Simulation summary

Formula; Case; Method; Remark; Gibbs free energy at 25 °C of the upper point relative to the lower point (points taken from the ωB97M-V barrier) [kJ mol⁻¹]
the aqueous cleavage of the Si-Ge bond of SiH(GeH3)(OH)-GeH3 (a cluster model of SiGe) by acid hydrolysis with H3O⁺; 3 further explicit waters, etchant at 1 mol/L, direct path with no adduct; B3LYP-D4/C-PCM; "this method missed its lab check; probably too high, as the hydronium must stay beside the bond; ωB97M-V's barriers for Ge and SiGe are far above those from measured etch rates"; 142.9
Si–Si bond of the Si cluster SiH2(OH)–SiH3 oxidized by aqueous CH3C(O)OOH in the presence of HF; microsolvated by 3 additional waters, 1 M etchant with its components preassociated, oxidation via a stepwise route; B3LYP-D4/C-PCM; this method missed its lab check; 72.0